DFT results

## Cd2SSe [P1, no. 1], phosphorus replacing sulfur (site 1 of 3), 1 out of 6
vdW-DF results
remark: doubtful
net spin moment of the cell: 0.418 μB
largest spin moment on one atom: 0.152 μB

## N3NbTi2(001) surface [Immm, no. 71], 9.1 Å thick
PET-OMat-S (machine-learned potential) results
surface energy: 2.35 J/m2

## theta-Al2O3(100) surface, 17.4 Å thick
r2SCAN+rVV10 results
calculated smallest direct gap: 5.133 eV
lab value: bulk Al2O3 (α, R-3c): band gap = 8.8 eV (300 K)

## CuF4In [Cmmm, no. 65]
DFT-PBE results
magnetic moment: 0.03 μB/atom

## trigonal Ge2Sb2Te5
DFT (LDA) results
calculated widest gap near the Fermi level: 0.269 eV
calculated gap between filled and empty levels: 0.269 eV
lab value: optical gap = 0.5 eV (hexagonal)

## Cs2SnPbBr6 [P4/mmm]
HSE06@PBE results
calculated band gap: 1.45 eV

## AgCuSn, (001) film, about 13 Å thick, with In for the outermost Sn
DFT-PBEsol results
mean distance to the nearest neighbour: 2.684 Å
height between the outermost atoms: 9.895 Å
distance from a replaced site to the nearest atom of the rest of the film: 2.750 Å

## SiTi [Cmmm, no. 65], vanadium replacing titanium, (100)-oriented, in-plane biaxial strain of +1.2%, 1 of 16 sites doped
DFT-PBEsol results
substitution energy: 0.56 eV

## BiSeTeTl [R3m, no. 160]
SevenNet-l3i5 (machine-learned potential) results
elastic constant C44: 15.89 GPa

## Br4MgZn [P2/m, no. 10], 2D form, 2-layer
PBE+D3(BJ) results
ionization potential: 7.11 eV

## CdMg3O6Zn2 [P3m1, no. 156], neutral magnesium-site vacancy (site 3 of 3), 36 atoms/cell
DFT-PBE results
calculated widest gap near the Fermi level: 1.154 eV
calculated gap between filled and empty levels: 0.000 eV

## CrMo2N3 [R32, no. 155]
PET-OMat-S (machine-learned potential) results
volume: 9.5 Å³/atom

## Lu2O7ScTa [Ama2, no. 40]
DFT-PBEsol results
density: 8.527 g/cm³
mean distance to the nearest neighbour: 2.039 Å
lattice constant a: 7.275 Å
lattice constant b: 10.16 Å
lattice constant c: 7.251 Å
mean distance from Lu to its 6 nearest neighbours: 2.279 Å

## Hg2Pr(11-20) surface [P6/mmm, no. 191], 5.1 Å thick
DFT-PBE results
remark: not the ground state
surface energy: 0.72 J/m2

## ScZr2CN2 [P3m1], Nb substituting for Zr (next to 3 C and 3 N), 12.5% Nb
DFT-PBEsol results
density of states within about 0.4 eV of the Fermi level: 0.227 states/eV per atom

## MoP(10-10) surface [P6_3/mmc, no. 194], 11.1 Å thick
DFT-PBEsol results
density of states within about 0.2 eV of the Fermi level: 0.528 states/eV per atom